Calculated properties

At the r²SCAN level, Ba3In2(PO4)4 (space group P2_1/c) (evaluated at temperature T = 300 K) shows a lattice thermal conductivity (κl) along [100] of 1.2 W/m-K, a b-axis lattice thermal conductivity of 1.4 W/m-K and a lattice thermal conductivity along the c axis of 1.6 W/m-K.

At the r²SCAN level, Pt2AlCrO8 (space group Immm) (evaluated at temperature T = 300 K) (remark: metallic, and in good metals electrons carry most of the heat; the lattice part leaves out scattering by electrons, so may be too high) shows a κL of 48 W/m-K, a phonon thermal conductivity of the isotopically pure crystal of 48 W/m-K, a lattice contribution to the thermal conductivity with 100 nm grains of 22 W/m-K, a lattice component of thermal diffusivity of 17 mm²/s, a volumetric heat capacity at constant volume of 2.87 MJ/(m³ K) and a heat-capacity-weighted anharmonic linewidth-to-frequency ratio in percent of 0.65.

According to r2SCAN+U, HoFeO3 (space group Pnma) (at 600 K) has a κL of 2.8 W/m-K, a phonon thermal conductivity of the isotopically pure crystal of 2.8 W/m-K, a lattice contribution to the thermal conductivity with 100 nm grains of 2.3 W/m-K, a lattice component of thermal diffusivity of 0.80 mm²/s, a volumetric heat capacity at constant volume of 3.49 MJ/(m³ K) and a heat-capacity-weighted anharmonic linewidth-to-frequency ratio in percent of 5.5.

At the r²SCAN level, Ti2O(PO4)2 (space group C2/m) (evaluated at temperature T = 600 K) shows a κL of 2.8 W/m-K, a phonon thermal conductivity of the isotopically pure crystal of 2.8 W/m-K, a lattice contribution to the thermal conductivity with 100 nm grains of 2.5 W/m-K, a lattice component of thermal diffusivity of 0.90 mm²/s, a volumetric heat capacity at constant volume of 3.12 MJ/(m³ K) and a heat-capacity-weighted anharmonic linewidth-to-frequency ratio in percent of 5.0.

At the r2SCAN+rVV10 level, Ba3CeZrS6 (space group R-3c) (evaluated at temperature T = 600 K) shows a κL of 1.0 W/m-K, a phonon thermal conductivity of the isotopically pure crystal of 1.0 W/m-K, a lattice contribution to the thermal conductivity with 100 nm grains of 0.85 W/m-K, a lattice component of thermal diffusivity of 0.68 mm²/s, a volumetric heat capacity at constant volume of 1.51 MJ/(m³ K) and a heat-capacity-weighted anharmonic linewidth-to-frequency ratio in percent of 4.3.

According to r²SCAN, β-CeZnPO (evaluated at temperature T = 300 K) has a lattice thermal conductivity (κl) along [100] of 8.6 W/m-K, a b-axis lattice thermal conductivity of 8.6 W/m-K and a lattice thermal conductivity along the c axis of 5.4 W/m-K.

At the r2SCAN+rVV10 level, As2Se2S (space group C2/m) (at 300 K) shows a lattice thermal conductivity (κl) along [100] of 0.62 W/m-K, a b-axis lattice thermal conductivity of 2.7 W/m-K and a lattice thermal conductivity along the c axis of 0.80 W/m-K.

At the r2SCAN+U+rVV10 level, CaPbMnCl6 (space group P-31c) (evaluated at temperature T = 300 K) shows a lattice thermal conductivity (κl) along [100] of 0.88 W/m-K, a b-axis lattice thermal conductivity of 0.88 W/m-K and a lattice thermal conductivity along the c axis of 0.86 W/m-K.